First-principles data

## pyrochlore Y2Hf2O7 in Fd-3m
HSE06 results
strongest infrared line in HSE06: 305 cm⁻¹
strength of the strongest infrared line in HSE06: 5682 km/mol per formula unit
strength per volume of all the infrared lines in HSE06: 78.85 km/mol per Å³
share of the strongest infrared line in the strength of all, in HSE06: 51 %
highest vibration at Γ, without the longitudinal shift, in HSE06: 806 cm⁻¹